Simulation summary

PET-OMAD-S (machine-learned potential) run on Al5Ga in C2 (remark: doubtful: the cell and its end members may not have kept one structure) finished: enthalpy of mixing ΔH_mix with respect to pure R-3m gallium and R-3m aluminum = -30.07 meV atom⁻¹
PET-OMAD-S (machine-learned potential) run on AlGa11 in Cm (remark: doubtful: the cell and its end members may not have kept one structure) finished: enthalpy of mixing ΔH_mix with respect to pure R-3m gallium and R-3m aluminum = -4.600 meV atom⁻¹
PET-OMAD-S (machine-learned potential) run on AlGa in Cm (remark: doubtful: the cell and its end members may not have kept one structure) finished: enthalpy of mixing ΔH_mix with respect to pure R-3m gallium and R-3m aluminum = -47.15 meV atom⁻¹